{"formula": "dissociative ionization of gas-phase AsFCl2 by electron impact to give AsCl2⁺ + F + 2e⁻", "xc": "B2GP-PLYP-D3(BJ)//ωB97X-D3(BJ)", "remark": "not checked against measurements", "thermochemical threshold at 0 K [eV]": 13.08}
{"formula": "In on S's site in free-standing monolayer 2H-WS2", "xc": "dielectric-dependent range-separated hybrid r2SCAN", "charge state with the lowest formation energy at midgap EF [e]": 0.00, "upper end of the range of stable charges [e]": 1, "lower end of the range of stable charges [e]": -1}
{"formula": "Ta(N(CH3)2)2N adsorbed on N-terminated ε-TaN(10-11)", "xc": "rev-vdW-DF2", "net Bader charge of the adsorbate [e]": -0.73, "work function shift on adsorption at 1 adsorbate per 1.12 nm² [eV]": -0.67, "harmonic ν_max of the adsorbate [cm⁻¹]": 3022}
{"formula": "wurtzite AlN doped with 8.33% Gd on the cation sites", "case": "(0001) film at +1% biaxial strain, one quasi-random Al44Gd4N48 cell", "xc": "r²SCAN", "remark": "the same calculation in HSE06 missed its lab check; 4f levels left out", "computed band gap (counting any defect levels) [eV]": 4.02}
{"formula": "polar orthorhombic (Pca21) ZrO2 with La on 6.25% of the cation sites and Mo on 3.12% of the cation sites", "case": "stress-free, one quasi-random Zr29La2MoO64 cell, single domain, axis 1 the long one and 3 along the polarization as counted from fluorite", "xc": "LDA", "remark": "not checked against measurements", "piezoelectric coefficient e33 [C/m2]": -2.10, "piezoelectric coefficient e31 [C/m2]": -1.63, "piezoelectric coefficient e32 [C/m2]": -1.78, "piezoelectric coefficient e15 [C/m2]": -0.19, "piezoelectric coefficient e24 [C/m2]": 0.83}
{"formula": "a-Ga-Zn-O (cation ratio Ga:Zn = 1:5)", "case": "O atom (bonded to 1 Ga and 3 Zn at 1.83 to 2.06 Å), defect-free, quenched sample 2", "xc": "r²SCAN", "remark": "such values missed their lab check; a learned potential made the glass", "¹⁷O QCC (C_Q) [MHz]": -2.74, "EFG asymmetry parameter η": 0.61}
{"formula": "clean m-HfO2(-111)", "case": "C atom (bonded to H and 2 C; one of 3 alike) of intact adsorbed pyridine, coverage 0.76 per nm²", "xc": "HSE06 ΔSCF on r2SCAN+rVV10 geometries", "remark": "not checked against measurements", "core-level C 1s binding-energy shift (relative to C bonded to H and 2 C in gaseous pyridine, 1.39 and 1.39 Å from its heavy neighbours) [eV]": 0.23}
{"formula": "solid Sn(C9H15N2Si)Cl3 (C9H15N2Si has SMILES Cc1cccc([N-][Si](C)(C)C)n1)", "case": "molecular crystal, space group P-1, 4 formula units per primitive cell", "xc": "r2SCAN+rVV10//rev-vdW-DF2", "remark": "the same calculation in rev-vdW-DF2 missed its lab check on differences between like compounds", "static-lattice sublimation energy [kJ/mol]": 120.6, "heat of sublimation at 298 K (approximated as static energy − 2RT) [kJ/mol]": 115.6}